formula & symmetry & system & theory & V/N [Å³ per atom] \\
\hline
YZn$_2$Zr & P4/mmm & - & HSE06 & 20.6 \\
Co$_2$InTa & Fm$\bar{3}$m & - & MACE-MPA-0 (machine-learned potential) & 14.5 \\
LiMg$_5$ & P$\bar{6}$2m & - & PBEsol & 21.9 \\
Ba$_2$LuO$_6$Zr & C2/m & - & HSE06 & 15.5 \\
AlCuRh$_2$ & Fm$\bar{3}$m & - & HSEsol+SOC & 12.6 \\
Al$_3$BP$_4$ & P$\bar{4}$m2 & - & PET-OMAD-S (machine-learned potential) & 18.0 \\
NiRhZn$_2$ & P4/mmm & - & r2SCAN+rVV10 & 12.4 \\
C$_4$SiTaV$_2$ & P3m1 & ε$_{biax}$ = -1% in the (10$\bar{1}$0) plane & HISS & 11.3 \\
Nb5Ru & P4/mmm & - & rVV10 & 17.7 \\
TiRh5 & Cmmm & - & PET-MAD-S 1.6 (machine-learned potential) & 14.0 \\
CGeSi$_2$ & P3m1 & - & PBEsol & 15.1 \\
CNTa$_4$ & C2/m & - & HSE06 & 13.5 \\